First-principles data

With RPBE//r2SCAN+rVV10, we obtain for the reaction Al-O-H* + SiH(NMe2)3 → Al-O-SiH(NMe2)2* + HNMe2 (next cycle's ligand exchange; following O-H* + AlMe3 → O-AlMe2* + CH4 and then O-AlMe2* + H2O → O-AlMe(OH)* + CH4 and then O-AlMe(OH)* + H2O → O-Al(OH)2* + CH4; the grafted Al is bonded to one O and one OH of the surface) on (101) surface of α-cristobalite SiO2 with 4.9 Q³ silanols per nm² (simulation cell of area 1.63 nm²) (remark: not checked against measurements; the starting surface has a lower form) an E(pre-reaction complex) − E(surface) − E(gas-phase reactant) of 0.15 eV, an energy of the separated products relative to the separated reactants of -0.55 eV, a net energy change from isolated reactants to isolated products at the most favorable site examined of -0.70 eV, an energy of the adsorbed products relative to the separated reactants, prior to desorption of -0.13 eV and a desorption energy of the gas-phase product of -0.42 eV.